Computed values

substitutional N on the O site in the TiN(001)/m-HfO₂(010)/TiN(001) MIM stack, O-rich by 7.5 per nm² (distance to the outermost electrode plane 7.4 Å, interface 1, in HfO₂ (monoclinic), coordination 3 Hf, sheet density 9.4×10¹³ cm⁻²) was studied in DFT (r2SCAN) (remark: one site in one model; not checked against measurements), where its formation energy with EF at the electrode Fermi level, relative to N₂ and O₂ molecules equals 4.38 eV.